With r²SCAN, we obtain for an In atom (bonded to 6 O; 3.96 Å from the defect) at an O vacancy holding one H (charge +1; as H on metal; the missing O was bonded to 2 In and 2 Zn; nearest metals Zn at 1.9 Å, In at 2.3 Å, Zn at 2.6 Å, In at 2.7 Å and Zn at 3.1 Å) in amorphous In-Zn mixed oxide with a molar In-to-Zn ratio of 1:2 (remark: not checked against measurements; a learned potential made the glass; without the cell's charged background, about 0.2 eV higher per unit of positive charge; with the core hole its sign may differ) an In 1s binding energy shift without final-state effects, relative to the In average in the defect-free film of 0.03 eV and a change in the atom's initial-state In 1s binding energy on introducing the defect of 0.06 eV. Calculations on an In atom (bonded to 6 O; 3.69 Å from the defect) at an O vacancy holding two H (charge 0; as two H on metals; the missing O was bonded to 2 In and 1 Ga; nearest metals In at 1.8 Å, Ga at 2.0 Å, In at 2.9 Å, Zn at 3.1 Å and In at 3.3 Å) in a-InGaZnO (In:Ga:Zn = 3:1:1) with r²SCAN (remark: not checked against measurements; a learned potential made the glass; includes a lasting rearrangement of the glass; with the core hole its sign may differ) yield an In 1s binding energy shift without final-state effects, relative to the In average in the defect-free film of -0.45 eV and a change in the atom's initial-state In 1s binding energy on introducing the defect of -0.22 eV. With r²SCAN, we obtain for an In atom (bonded to 5 O; 3.75 Å from the defect) at an O vacancy with one H 2.5 Å away (charge -1; as H on metal; the missing O was bonded to 4 In; the metals nearest to the vacant site are In at 1.6 Å, In at 1.9 Å, In at 2.4 Å, In at 2.6 Å and Zn at 3.6 Å) in amorphous In-Zn mixed oxide with a molar In-to-Zn ratio of 2:1 (remark: not checked against measurements; a learned potential made the glass; it may ionize in a larger cell; metals trap two of the electrons, and in HSE06 such forms are almost never as stable as charge +1; without the cell's charged background, about 0.2 eV higher per unit of positive charge; with the core hole its sign may differ) an In 1s binding energy shift without final-state effects, relative to the In average in the defect-free film of 0.15 eV and a change in the atom's initial-state In 1s binding energy on introducing the defect of -0.17 eV. Calculations on an In atom (with a share of the trapped electrons; neighbours O at 2.15, 2.15, 2.23 and 2.34 Å; nearest metal Zn at 2.70 Å; 2.08 Å from the defect) at an O vacancy (charge 0; the missing O was bonded to 2 In and 1 Zn; nearest metals Zn at 1.2 Å, In at 1.9 Å, In at 2.1 Å, Zn at 3.2 Å and Zn at 3.4 Å) in amorphous In-Zn mixed oxide with a molar In-to-Zn ratio of 1:3 with r²SCAN (remark: not checked against measurements; a learned potential made the glass; with the core hole its sign may differ) yield an In 1s binding energy shift without final-state effects, relative to the In average in the defect-free film of 0.48 eV and a change in the atom's initial-state In 1s binding energy on introducing the defect of 0.30 eV. With r²SCAN, we obtain for an In atom (bonded to 5 O; to 6 O without the defect; 2.47 Å from the defect) at an O vacancy holding one H (charge +1; as H on metal; the missing O was bonded to 2 In and 2 Zn; nearest metals Zn at 1.7 Å, In at 2.0 Å, In at 2.6 Å, Zn at 2.8 Å and Zn at 3.0 Å) in a-InGaZnO (In:Ga:Zn = 5:1:6) (remark: not checked against measurements; a learned potential made the glass; without the cell's charged background, about 0.2 eV higher per unit of positive charge; with the core hole its sign may differ) an In 1s binding energy shift without final-state effects, relative to the In average in the defect-free film of -0.03 eV and a change in the atom's initial-state In 1s binding energy on introducing the defect of -0.03 eV. Calculations on an In atom (bonded to 5 O; to 4 O without the defect; 3.76 Å from the defect) at an O vacancy holding one H (charge -1; as H on metal; the missing O was bonded to 4 In; nearest metals In at 1.8 Å, In at 1.9 Å, In at 2.1 Å, In at 2.8 Å and Ga at 3.7 Å) in amorphous In-Ga-Zn oxide (In:Ga:Zn = 5:1:3) with r²SCAN (remark: not checked against measurements; a learned potential made the glass; it may ionize in a larger cell; metals trap two of the electrons, and in HSE06 such forms are almost never as stable as charge +1; without the cell's charged background, about 0.2 eV higher per unit of positive charge; with the core hole its sign may differ) yield an In 1s binding energy shift without final-state effects, relative to the In average in the defect-free film of -0.05 eV and a change in the atom's initial-state In 1s binding energy on introducing the defect of -0.14 eV. With r²SCAN, we obtain for an In atom (with a share of the trapped electrons; neighbours O at 2.07, 2.18, 2.23 and 2.50 Å; nearest metal Ga at 2.60 Å; 3.67 Å from the defect) at interstitial H (charge -1; as a hydroxyl; nearest metals Ga at 2.6 Å, In at 2.7 Å, Ga at 2.8 Å, Ga at 2.9 Å and Ga at 3.2 Å) in amorphous In-Ga mixed oxide with a molar In-to-Ga ratio of 1:5 (remark: not checked against measurements; a learned potential made the glass; metals trap two of the electrons, and in HSE06 such forms are almost never as stable as charge +1; includes a lasting rearrangement of the glass; without the cell's charged background, about 0.2 eV higher per unit of positive charge; with the core hole its sign may differ) an In 1s binding energy shift without final-state effects, relative to the In average in the defect-free film of 0.07 eV and a change in the atom's initial-state In 1s binding energy on introducing the defect of 0.11 eV. With r²SCAN, we obtain for an In atom (bonded to 6 O; 2.75 Å from the defect) at interstitial H (charge +1; as a hydroxyl; nearest metals In at 2.4 Å, In at 2.7 Å, In at 2.8 Å, In at 2.9 Å and In at 3.7 Å) in amorphous In2O3 (remark: not checked against measurements; a learned potential made the glass; without the cell's charged background, about 0.2 eV higher per unit of positive charge; with the core hole its sign may differ) an In 1s binding energy shift without final-state effects, relative to the In average in the defect-free film of -0.31 eV and a change in the atom's initial-state In 1s binding energy on introducing the defect of 0.26 eV. With r²SCAN, we obtain for an In atom (bonded to 6 O; 2.44 Å from the defect) at interstitial H (charge -1; as a hydroxyl; nearest metals In at 2.4 Å, In at 2.6 Å, In at 2.8 Å, In at 2.8 Å and In at 3.5 Å) in amorphous In-Ga mixed oxide with a molar In-to-Ga ratio of 3:1 (remark: not checked against measurements; a learned potential made the glass; it may ionize in a larger cell; metals trap two of the electrons, and in HSE06 such forms are almost never as stable as charge +1; includes a lasting rearrangement of the glass; without the cell's charged background, about 0.2 eV higher per unit of positive charge; with the core hole its sign may differ) an In 1s binding energy shift without final-state effects, relative to the In average in the defect-free film of -0.18 eV and a change in the atom's initial-state In 1s binding energy on introducing the defect of -0.37 eV. With r²SCAN, we obtain for an In atom (neighbours O at 2.04, 2.06, 2.18, 2.19 and 2.22 Å; nearest metal Zn at 3.12 Å; 2.68 Å from the defect) at interstitial H (charge +1; as a hydroxyl; nearest metals Zn at 2.5 Å, In at 2.7 Å, Zn at 2.7 Å, In at 2.8 Å and In at 3.5 Å) in a-InGaZnO (In:Ga:Zn = 2:1:2) (remark: not checked against measurements; a learned potential made the glass; includes a lasting rearrangement of the glass; without the cell's charged background, about 0.2 eV higher per unit of positive charge; with the core hole its sign may differ) an In 1s binding energy shift without final-state effects, relative to the In average in the defect-free film of 0.37 eV and a change in the atom's initial-state In 1s binding energy on introducing the defect of 0.36 eV. Calculations on an In atom (bonded to 6 O; 2.62 Å from the defect) at interstitial H (charge -1; as H on metal; nearest metals In at 1.8 Å, Ga at 1.9 Å, Ga at 2.3 Å, In at 2.6 Å and Ga at 3.7 Å) in amorphous In-Ga-Zn oxide (In:Ga:Zn = 3:2:1) with r²SCAN (remark: not checked against measurements; a learned potential made the glass; usually not the lowest form at this charge; includes a lasting rearrangement of the glass; without the cell's charged background, about 0.2 eV higher per unit of positive charge; with the core hole its sign may differ) yield an In 1s binding energy shift without final-state effects, relative to the In average in the defect-free film of 0.14 eV and a change in the atom's initial-state In 1s binding energy on introducing the defect of 0.06 eV. Calculations on an In atom (bonded to 5 O; 3.14 Å from the defect) at interstitial H (charge -1; as a hydroxyl; nearest metals Ga at 2.4 Å, Ga at 2.8 Å, Zn at 2.8 Å, In at 2.9 Å and In at 3.1 Å) in a-InGaZnO (In:Ga:Zn = 2:3:1) with r²SCAN (remark: not checked against measurements; a learned potential made the glass; it may ionize in a larger cell; metals trap two of the electrons, and in HSE06 such forms are almost never as stable as charge +1; includes a lasting rearrangement of the glass; without the cell's charged background, about 0.2 eV higher per unit of positive charge; with the core hole its sign may differ) yield an In 1s binding energy shift without final-state effects, relative to the In average in the defect-free film of -0.16 eV and a change in the atom's initial-state In 1s binding energy on introducing the defect of 0.20 eV. With r²SCAN, we obtain for an In atom (bonded to 6 O; to 7 O without the defect; 2.34 Å from the defect) at an O vacancy holding one H (charge +1; as H on metal; the missing O was bonded to 1 In and 2 Ga; nearest metals Ga at 1.8 Å, In at 2.3 Å, Zn at 2.8 Å, Zn at 2.8 Å and Zn at 3.1 Å) in a-InGaZnO (In:Ga:Zn = 1:2:1) (remark: not checked against measurements; a learned potential made the glass; without the cell's charged background, about 0.2 eV higher per unit of positive charge; with the core hole its sign may differ) an In 1s binding energy shift without final-state effects, relative to the In average in the defect-free film of 0.22 eV and a change in the atom's initial-state In 1s binding energy on introducing the defect of 0.22 eV. With r²SCAN, we obtain for an In atom (bonded to 6 O; 3.87 Å from the defect) at an O vacancy holding one H (charge -1; as H on metal; the missing O was bonded to 2 In and 1 Zn; nearest metals In at 1.8 Å, In at 1.9 Å, Zn at 2.2 Å, Ga at 2.8 Å and Ga at 3.0 Å) in amorphous form of InGaZnO4 (remark: not checked against measurements; a learned potential made the glass; the structure isn't a minimum in HSE06; it may ionize in a larger cell; metals trap two of the electrons, and in HSE06 such forms are almost never as stable as charge +1; without the cell's charged background, about 0.2 eV higher per unit of positive charge; with the core hole its sign may differ) an In 1s binding energy shift without final-state effects, relative to the In average in the defect-free film of -0.45 eV and a change in the atom's initial-state In 1s binding energy on introducing the defect of 0.05 eV. Calculations on an In atom (bonded to 5 O; 2.69 Å from the defect) at an O vacancy holding one H (charge +1; as H on metal; the missing O was bonded to 3 In and 1 Ga; nearest metals Ga at 1.9 Å, In at 2.2 Å, In at 2.3 Å, In at 2.7 Å and Zn at 3.0 Å) in a-InGaZnO (In:Ga:Zn = 3:1:2) with r²SCAN (remark: not checked against measurements; a learned potential made the glass; without the cell's charged background, about 0.2 eV higher per unit of positive charge; with the core hole its sign may differ) yield an In 1s binding energy shift without final-state effects, relative to the In average in the defect-free film of 0.27 eV and a change in the atom's initial-state In 1s binding energy on introducing the defect of -0.06 eV. Calculations on an In atom (bonded to 6 O; 3.70 Å from the defect) at an O vacancy with one H 2.6 Å away (charge -1; as H on metal; the missing O was bonded to 2 In and 1 Ga; the metals nearest to the vacant site are Ga at 1.6 Å, In at 1.9 Å, In at 2.0 Å, Ga at 3.6 Å and In at 3.7 Å) in amorphous In-Ga oxide (In:Ga = 1:1) with r²SCAN (remark: not checked against measurements; a learned potential made the glass; metals trap two of the electrons, and in HSE06 such forms are almost never as stable as charge +1; without the cell's charged background, about 0.2 eV higher per unit of positive charge; with the core hole its sign may differ) yield an In 1s binding energy shift without final-state effects, relative to the In average in the defect-free film of -0.21 eV and a change in the atom's initial-state In 1s binding energy on introducing the defect of -0.12 eV. Calculations on an In atom (bonded to 5 O; 3.01 Å from the defect) at an O vacancy holding one H (charge -1; as H on metal; the missing O was bonded to 1 Ga and 2 Zn; nearest metals Zn at 1.6 Å, Ga at 1.7 Å, Zn at 2.1 Å, Zn at 3.2 Å and Ga at 3.3 Å) in a-InGaZnO (In:Ga:Zn = 1:1:2) with r²SCAN (remark: not checked against measurements; a learned potential made the glass; it may ionize in a larger cell; metals trap two of the electrons, and in HSE06 such forms are almost never as stable as charge +1; without the cell's charged background, about 0.2 eV higher per unit of positive charge; with the core hole its sign may differ) yield an In 1s binding energy shift without final-state effects, relative to the In average in the defect-free film of 0.03 eV and a change in the atom's initial-state In 1s binding energy on introducing the defect of -0.07 eV. Calculations on an In atom (bonded to 6 O; 3.80 Å from the defect) at an O vacancy with one H 2.3 Å away (charge -1; as H on metal; the missing O was bonded to 1 In and 2 Zn; the metals nearest to the vacant site are Zn at 1.5 Å, Zn at 1.6 Å, In at 1.8 Å, In at 3.0 Å and In at 3.7 Å) in amorphous In-Zn mixed oxide with a molar In-to-Zn ratio of 5:1 with r²SCAN (remark: not checked against measurements; a learned potential made the glass; it may ionize in a larger cell; metals trap two of the electrons, and in HSE06 such forms are almost never as stable as charge +1; without the cell's charged background, about 0.2 eV higher per unit of positive charge; with the core hole its sign may differ) yield an In 1s binding energy shift without final-state effects, relative to the In average in the defect-free film of -0.04 eV and a change in the atom's initial-state In 1s binding energy on introducing the defect of -0.12 eV. With r²SCAN, we obtain for an In atom (with a share of the trapped electrons; neighbours O at 2.09, 2.14, 2.31 and 2.47 Å; nearest metal Ga at 2.91 Å; 2.96 Å from the defect) at interstitial H (charge -1; as a hydroxyl; nearest metals Ga at 2.4 Å, In at 2.4 Å, Ga at 2.5 Å, Zn at 2.6 Å and Ga at 2.7 Å) in a-InGaZnO (In:Ga:Zn = 1:4:1) (remark: not checked against measurements; a learned potential made the glass; metals trap two of the electrons, and in HSE06 such forms are almost never as stable as charge +1; without the cell's charged background, about 0.2 eV higher per unit of positive charge; with the core hole its sign may differ) an In 1s binding energy shift without final-state effects, relative to the In average in the defect-free film of 0.27 eV and a change in the atom's initial-state In 1s binding energy on introducing the defect of 0.14 eV. With r²SCAN, we obtain for an In atom (bonded to 5 O; 2.96 Å from the defect) at an O vacancy holding one H (charge +1; as H on metal; the missing O was bonded to 1 In, 1 Ga and 1 Zn; nearest metals Zn at 1.9 Å, In at 2.2 Å, In at 3.0 Å, Zn at 3.1 Å and Zn at 3.1 Å) in amorphous In-Ga-Zn oxide (In:Ga:Zn = 2:1:3) (remark: not checked against measurements; a learned potential made the glass; includes a lasting rearrangement of the glass; without the cell's charged background, about 0.2 eV higher per unit of positive charge; with the core hole its sign may differ) an In 1s binding energy shift without final-state effects, relative to the In average in the defect-free film of 0.09 eV and a change in the atom's initial-state In 1s binding energy on introducing the defect of 0.06 eV. With r²SCAN, we obtain for an In atom (bonded to 4 O; to 6 O without the defect; 2.71 Å from the defect) at an O vacancy holding one H (charge -1; as H on metal; the missing O was bonded to 4 In; nearest metals In at 1.6 Å, In at 2.0 Å, In at 2.3 Å, In at 2.7 Å and In at 3.8 Å) in amorphous In-Ga-Zn oxide (In:Ga:Zn = 4:1:1) (remark: not checked against measurements; a learned potential made the glass; it may ionize in a larger cell; metals trap two of the electrons, and in HSE06 such forms are almost never as stable as charge +1; without the cell's charged background, about 0.2 eV higher per unit of positive charge; with the core hole its sign may differ) an In 1s binding energy shift without final-state effects, relative to the In average in the defect-free film of -0.02 eV and a change in the atom's initial-state In 1s binding energy on introducing the defect of 0.29 eV. Calculations on an In atom (bonded to 6 O; 3.44 Å from the defect) at an O vacancy with one H 3.7 Å away (charge -1; as H on metal; the missing O was bonded to 1 In, 1 Ga and 1 Zn; the metals nearest to the vacant site are In at 2.2 Å, In at 2.6 Å, Ga at 3.3 Å, Zn at 3.6 Å and Ga at 3.8 Å) in a-InGaZnO (In:Ga:Zn = 2:1:1) with r²SCAN (remark: not checked against measurements; a learned potential made the glass; it may ionize in a larger cell; metals trap two of the electrons, and in HSE06 such forms are almost never as stable as charge +1; includes a lasting rearrangement of the glass; without the cell's charged background, about 0.2 eV higher per unit of positive charge; with the core hole its sign may differ) yield an In 1s binding energy shift without final-state effects, relative to the In average in the defect-free film of -0.16 eV and a change in the atom's initial-state In 1s binding energy on introducing the defect of 0.05 eV. With r²SCAN, we obtain for an In atom (bonded to 5 O; 3.70 Å from the defect) at interstitial H (charge -1; as a hydroxyl; nearest metals Ga at 2.5 Å, In at 2.6 Å, In at 2.7 Å, Ga at 2.8 Å and In at 3.5 Å) in amorphous In-Ga mixed oxide with a molar In-to-Ga ratio of 2:1 (remark: not checked against measurements; a learned potential made the glass; it may ionize in a larger cell; metals trap two of the electrons, and in HSE06 such forms are almost never as stable as charge +1; without the cell's charged background, about 0.2 eV higher per unit of positive charge; with the core hole its sign may differ) an In 1s binding energy shift without final-state effects, relative to the In average in the defect-free film of -0.25 eV and a change in the atom's initial-state In 1s binding energy on introducing the defect of 0.18 eV. With r²SCAN, we obtain for an In atom (bonded to 5 O; to 4 O without the defect; 2.60 Å from the defect) at interstitial H (charge +1; as a hydroxyl; nearest metals Zn at 2.5 Å, In at 2.6 Å, In at 2.6 Å, In at 2.7 Å and In at 3.1 Å) in amorphous In-Zn oxide (In:Zn = 1:1) (remark: not checked against measurements; a learned potential made the glass; includes a lasting rearrangement of the glass; without the cell's charged background, about 0.2 eV higher per unit of positive charge; with the core hole its sign may differ) an In 1s binding energy shift without final-state effects, relative to the In average in the defect-free film of 0.31 eV and a change in the atom's initial-state In 1s binding energy on introducing the defect of -0.17 eV.